First-principles data

InAlPSb (P3m1), -1% biaxial strain in the (10-10) plane by PW91 → volume 28.1 Å³ per atom
WNb (Cmmm, orthorhombic) by DFT-LDA → density of states within about 0.2 eV of the Fermi energy 0.636 states/eV per atom, average v_F 7.406 10⁵ m/s
ordered IrGe0.5Si0.5 (P2_1, monoclinic), -0.75% (001) biaxial strain by DFT (PBE) (remark: doubtful) → density of states within about 0.2 eV of the Fermi energy 0.119 states/eV per atom
Cu3PS4 (Pmn2_1, orthorhombic), shear strain of +6.75% between the [100] and [001] directions by r2SCAN meta-GGA (remark: without LO-TO splitting) → highest-frequency Γ mode without LO–TO splitting 495 1/cm; vs expt.: unstrained Cu3PS4 (Pmn21): highest zone-centre phonon = 539 cm⁻¹ (298 K, A' mode, IR and Raman)